Simulation summary

Task: estimate the HSE06 ΔSCF on r2SCAN+rVV10 geometries result for a surface N atom (bonded to 4 Si; 1.9 Å below the adsorbate-free surface's top heavy atom; one of 3 alike) beside intact adsorbed EtOH on clean β-Si3N4(10-10) slab (coverage = 0.76/nm2) (remark: its lab check passed, but had no case like this; a bond of the surface opens).
Answer: N 1s BE (vs. E_vac of the adsorbate-free surface, one-point calibration to experiment) 404.25 eV and N 1s BE shift from the substrate signal 0.66 eV